Computed values

r2SCAN+U run on CoAlO3 (space group R3c) finished: mean atomic volume = 9 Å3/atom
r2SCAN+rVV10 run on Y3CuAs2O2 (space group P21/c) finished: mean atomic volume = 18 Å3/atom
r2SCAN meta-GGA run on BaSiBi2 (space group P21) finished: mean atomic volume = 35 Å3/atom
r2SCAN meta-GGA run on hollandite BaRu6O12 (space group P4/n) finished: mean atomic volume = 12 Å3/atom
r2SCAN meta-GGA run on Al2RuO5 (space group C2/c) finished: mean atomic volume = 10 Å3/atom
r2SCAN meta-GGA run on Zn2MoO5 (space group Pnma) finished: mean atomic volume = 14 Å3/atom
r2SCAN meta-GGA run on Ba2PdMoTe4 (space group P1) finished: mean atomic volume = 35 Å3/atom
r2SCAN+rVV10 run on HfGeAs2 (space group P21/m) finished: mean atomic volume = 19 Å3/atom